DFT results

orthorhombic K$_5$AlO$_4$ in I222 | DFT-r2SCAN | atomic volume: 19.2 A^3/atom
tetragonal KPbOF in P4/nmm | HSE06+D3 | atomic volume: 21.7 A^3/atom